## Si(100)-(2×1), with one OH and one H on each dimer, and every OH on the same side of the row, after 3.4 exchanges per nm² of OH for Cl, one impact of a neutral 25 eV Ar atom, incident along the normal, on a line that passes 1.39 Å from Cl 1.9 Å above the top and 1.74 Å from Si 0.1 Å below the top, slab at 0 K, depths below the host's highest atom, negative above it
r2SCAN molecular dynamics results
remark: one trajectory, not a mean
distance of the incident particle from the nearest target atom 40.7 fs into the simulation: 2.25 Å
distance of the incident particle from the nearest target atom 89.3 fs into the simulation: 2.28 Å
distance of the incident particle from the nearest target atom 242.2 fs into the simulation: 2.78 Å
distance of the incident particle from the nearest target atom 384.9 fs into the simulation: 2.90 Å
distance of the incident particle from the nearest target atom 521.5 fs into the simulation: 3.49 Å